| crystal | space group | case | theory | remark | result |
|---|---|---|---|---|---|
| K3P6N11 | P4132, no. 213 | interstitial copper | HSE | - | (+1/-1) CTL above the VBM 3.79 eV; (+1/-1) CTL below the CBM 1.60 eV |
| Mn-Fe-Sn compound Mn2FeSn3 | Cmmm, no. 65 | - | r²SCAN | - | formation energy per atom -0.02 eV/atom |
| PdAu | C2/m | - | r²SCAN | - | absolute value of the nuclear quadrupole coupling constant of gold 12.2 MHz; highest-frequency Au NQR line 6.74 MHz |
| Zn5Se4S | P3m1, no. 156 | - | r2SCAN with spin–orbit coupling | - | thermopower S (undoped, c direction, 900 K) -1051 uV/K |
| Sr5TaN4F2 | Amm2, no. 38 | - | r²SCAN | - | formation energy per atom -1.85 eV/atom |
| Y-Pd-Au compound Y5Pd4Au | P4/mmm, no. 123 | 197Au Mössbauer spectrum | r²SCAN | - | quadrupolar splitting for Au -0.06 mm/s; principal EFG component V_zz at the Au site -0.59 ×10²¹ V/m²; electric field gradient asymmetry η at the gold nucleus 0.00 |
| Y-Ir-Au-In compound Y3Ir2AuIn3 | P-62m, no. 189 | - | r²SCAN | - | principal EFG component V_zz at the Ir site 34.1 ×10²¹ V/m²; electric field gradient asymmetry η at the iridium nucleus 0.00; absolute value of the nuclear quadrupole coupling constant of iridium 674 MHz; highest-frequency Ir NQR line 337 MHz |
| AuRu(PO4)2 | P-1, no. 2 | 197Au Mössbauer spectrum | r²SCAN | - | quadrupolar splitting for Au -2.21 mm/s; principal EFG component V_zz at the Au site -19.9 ×10²¹ V/m²; electric field gradient asymmetry η at the gold nucleus 0.55 |
| Na6CdF12 (sodium cadmium fluoride) | R-3, no. 148 | - | HSE | - | calculated band-gap energy 0.17 eV |
| YCr2Si2C | P4/mmm, no. 123 | - | r²SCAN | - | Néel point 357 K; mean-field critical temperature 451 K; asymptotic Curie temperature 293 K; bandwidth of spin-wave excitations 280 meV; maximum spin-wave velocity 34 km/s; lowest magnon velocity 23 km/s |
| Fe-Sn compound Fe8Sn | I4/mmm, no. 139 | - | r2SCAN with spin–orbit coupling | - | μ_orb of Sn (spins ∥ c) 0.004 μ_B; m_orb(Sn) for M ∥ a 0.005 μ_B |
| Fe-Pd-Ag-Au compound FePdAgAu | P4mm, no. 99 | - | r²SCAN | - | principal EFG component V_zz at the Au site 4.50 ×10²¹ V/m²; electric field gradient asymmetry η at the gold nucleus 0.00; absolute value of the nuclear quadrupole coupling constant of gold 59.6 MHz; highest-frequency Au NQR line 29.8 MHz |
| Fe-Pt-Cu compound FePt12Cu3 | P4/mmm, no. 123 | - | r2SCAN with spin–orbit coupling | - | magnetic anisotropy constant K -0.22 MJ/m³; anisotropy energy E_ani -0.31 meV per magnetic atom |
| anatase titania | - | interstitial copper | r2SCAN with HSE06 band edges | further charges may be stable | luminescence peak if a centre of charge +3 captures an electron radiatively 1.14 eV |
| VFeSb (vanadium iron antimonide) | P-3m1, no. 164 | - | r²SCAN | - | G-modulus 47.4 GPa; modulus of elasticity 123 GPa; negative ratio of transverse to axial strain 0.30; volumetric mass density 7.83 g/cc; B 89.0 GPa; A_U 2.2 |
| Sr5NbN4F2 | Amm2, no. 38 | - | r²SCAN | - | m_e*[001] 0.90 mₑ; electron m* (∥ b) 1.0 mₑ; a-axis electron effective mass 3.1 mₑ |
| Sr3Pd2Au2Si4 (strontium palladium gold silicide) | Immm, no. 71 | - | r²SCAN | - | principal EFG component V_zz at the Au site 40.9 ×10²¹ V/m²; electric field gradient asymmetry η at the gold nucleus 0.23 |
| PtS(100) (P42/mmc)/Sb2TeSe2(0001) (R3m) interface | - | - | r2SCAN+rVV10 with HSE06 band edges | this method missed its lab check | ΔE_v (PtS relative to Sb2TeSe2) 0.22 eV |
| Ti-Ta-Mn-Fe compound TiTaMnFe | P4mm, no. 99 | - | r2SCAN with spin–orbit coupling | - | Mn orbital magnetic moment (spin quantization axis along [110]) -0.002 μ_B; Fe orbital magnetic moment (spin quantization axis along [110]) 0.013 μ_B |
| CaCoGa2 | Cmcm | - | r2SCAN with spin–orbit coupling | - | μ_orb of Co (spins ∥ c) 0.077 μ_B |
| Ti-Co-Cu-Ga compound TiCoCuGa | F-43m, no. 216 | - | r²SCAN | - | Néel point 135 K; mean-field critical temperature 175 K; maximum spin-wave velocity 80 km/s; lowest magnon velocity 51 km/s |
| SrLaAuTe2S | Cmcm | - | r2SCAN+rVV10 | - | principal EFG component V_zz at the Au site -7.80 ×10²¹ V/m²; electric field gradient asymmetry η at the gold nucleus 0.34; absolute value of the nuclear quadrupole coupling constant of gold 103 MHz; highest-frequency Au NQR line 52.6 MHz |
| AlSnSbO6 | P-31c, no. 163 | niobium-for-tin substitution | DD-RSH-CAM | further charges may be stable | (+1/0) CTL below the CBM 0.76 eV |
| Ba-Pt-Au-In compound Ba2Pt4AuIn3 | P-4m2, no. 115 | - | r²SCAN | - | absolute value of the nuclear quadrupole coupling constant of gold 62.0 MHz; highest-frequency Au NQR line 31.0 MHz |